First-principles data

β-Si$_{3}$N$_{4}$(0001) with 6.0 NH$_{2}$/nm² and 6.0 NH/nm², band of the scissor of NH2 bonded to Hf and Si (one mode per cell) at the reacting site before the step N-Hf(NH2)(NEtMe)2* + NH3 → N-Hf(NH2)2(NEtMe)* + HNEtMe (earlier: Hf(NEtMe)4 binds at N-H and loses NEtMe as HNEtMe, then NH3 replaces the grafted group's NEtMe with NH2, releasing HNEtMe), simulation cell of 1.5 nm² | GGA-PBEsol (remark: not checked against measurements; rough, from few k-points) | infrared intensity (per cell, summed over both in-plane directions) 71 km/mol
Ru(0001) with no preadsorbed species, band of the umbrella of CH3 bonded to three Ru (one mode per cell) at the reacting site after the step AlMe2(OiPr) → AlMe(OiPr)* + Me*, simulation cell of 1.0 nm² | r2SCAN+rVV10 (remark: not checked against measurements; the product may have lower forms) | infrared intensity (per cell, field normal to the surface) 10 km/mol
Mo(110), with half a layer of O in threefold hollows (2×1), band of the umbrella of CH3 bonded to N (mixed with the antisymmetric deformation of CH3 bonded to N; 2 modes per cell) at the reacting site after the step SiMe3(NMe2) → SiMe3* + NMe2*, 1.1 nm² cell | GGA-PBEsol (remark: not checked against measurements; the product may have lower forms) | infrared intensity (per cell, field normal to the surface) 0.4 km/mol
α-cristobalite SiO2(101) with 4.9 single silanols per nm², band of the O-H stretch of hydrogen-bonded OH bonded to Si (the lower in wavenumber of 2 such; one mode per cell) at the reacting site after the step O-Hf(C5H5)(NMe2)2* → O-HfH(C5H5)(NMe2)* + MeN=CH2 (earlier: HfCp(NMe2)3 binds at O-H and loses NMe2 as HNMe2), 1.6 nm² cell | GGA-PBEsol (remark: not checked against measurements; the product may have lower forms; rough, from few k-points) | infrared intensity (per cell, summed over both in-plane directions) 850 km/mol
Ir(111) with no preadsorbed species, band of the antisymmetric N-C stretch of CH3 bonded to N (mixed with the rock of CH3 bonded to N; the lower in wavenumber of 2 such; one mode per cell) at the reacting site after the step SiMe3* → SiMe2* + Me* (earlier: SiMe3(NMe2) dissociates at its bond to NMe2), simulation cell of 1.0 nm² | rev-vdW-DF2 (remark: not checked against measurements; the product may have lower forms) | infrared intensity (per cell, field normal to the surface) 0.0 km/mol
uncovered GaN(10$\bar{1}$0), band of the symmetric C-H stretch of CH3 bonded to Si (the higher in wavenumber of 2 such; 2 modes per cell) at the reacting site after the step SiMe3(NMe2) → SiMe3* + NMe2*, simulation cell of 1.0 nm² | GGA-PBEsol (remark: not checked against measurements; the product may have lower forms; rough, from few k-points) | infrared intensity (per cell, summed over both in-plane directions) 28 km/mol
bare monoclinic HfO2(-111), band of the umbrella of CH3 bonded to Si (3 modes per cell) at the reacting site after the step SiMe3Cl → SiMe3* + Cl*, 1.3 nm² cell | rev-vdW-DF2 (remark: not checked against measurements; the product may have lower forms) | infrared intensity (per cell, field normal to the surface) 19 km/mol
InGaZnO$_{4}$ (amorphous, surface OH: 6.9 nm⁻²), band of the symmetric Si-H stretch of SiH2 bonded to two O (one mode per cell) at the reacting site after the step O-SiH2(NEt2)* + H2O → O-SiH2(OH)* + HNEt2 (earlier: SiH2(NEt2)2 binds at O-H and loses NEt2 as HNEt2), simulation cell of 1.2 nm² | rev-vdW-DF2 (remark: not checked against measurements; one small patch, and a learned potential made the glass; the product may have lower forms) | infrared intensity (per cell, field normal to the surface) 2.1 km/mol
clean Si(001)-2×1, band of the antisymmetric Si-C stretch of C bonded to B and three Si (one mode per cell) at the reacting site after the step BH3(g) → BH2* + H* (at the two atoms of one dimer (bare Si and bare C)), 2.4 nm² cell | r2SCAN+rVV10 (remark: not checked against measurements; the product may have lower forms; less sure, as it couples to atoms that were held) | infrared intensity (per cell, field normal to the surface) 0.0 km/mol
bare h-La$_{2}$O$_{3}$(0001), band of the antisymmetric Si-C stretch of CH3 bonded to Si (mixed with the rock of CH3 bonded to Si; 2 modes per cell) at the reacting site after the step SiMe3(NMe2) → SiMe3* + NMe2*, simulation cell of 1.2 nm² | r2SCAN+rVV10 (remark: not checked against measurements; the product may have lower forms) | infrared intensity (per cell, field normal to the surface) 0.1 km/mol
surface-hydroxylated α-Al$_{2}$O$_{3}$(0001) with bridge-bonded OH at an areal density of 15.3 nm⁻², band of the rock of CH3 bonded to Si (the 2nd highest in wavenumber of 3 such; 2 modes per cell) at the reacting site before the step O-SiMe3* + ZnEt2 → O-ZnEt* + SiMe3Et (earlier: SiMe3(NMe2) binds at O-H and loses NMe2 as HNMe2), simulation cell of 1.4 nm² | rev-vdW-DF2 (remark: not checked against measurements) | infrared intensity (per cell, field normal to the surface) 1.3 km/mol
TiN(111) terminated by a full monolayer of NH on the next-layer N sites, band of the N-H stretch of NH bonded to three Ti (12 modes per cell), simulation cell of 0.9 nm² | rev-vdW-DF2 (remark: not checked against measurements; an idealized termination) | infrared intensity (per cell, field normal to the surface) 0.2 km/mol
otherwise H-covered Ge(001)-2×1, band of the symmetric Ge-H stretch of GeH3 bonded to Ge (2 modes per cell) at the reacting site after the step Ge2H6(g) → GeH3* + GeH3* (at the two atoms of one dimer (bare Ge and bare Ge)), 2.6 nm² cell | rev-vdW-DF2 (remark: not checked against measurements; the product may have lower forms) | infrared intensity (per cell, field normal to the surface) 56 km/mol
H-saturated Si$_{0.5}$Ge$_{0.5}$(100)-(2×1) with one H per dimerized surface atom, band of the Ge-H stretch of GeH bonded to three Si (one mode per cell) at the reacting site before the step Si-H* + Hf(NEtMe)4 → Si-Hf(NEtMe)3* + HNEtMe, simulation cell of 1.2 nm² | GGA-PBEsol (remark: not checked against measurements; one random arrangement of the alloy) | infrared intensity (per cell, field normal to the surface) 27 km/mol
AlN(10$\bar{1}$0) slab with a single H adsorbed on every top-layer N and a single OH on every top-layer Al, band of the Al-O stretch of OH bonded to Al and Mo (one mode per cell) at the reacting site after the step O-H* + MoO2Cl2 → O-MoO2Cl* + HCl, simulation cell of 0.9 nm² | GGA-PBEsol (remark: not checked against measurements; the product may have lower forms) | infrared intensity (per cell, field normal to the surface) 18 km/mol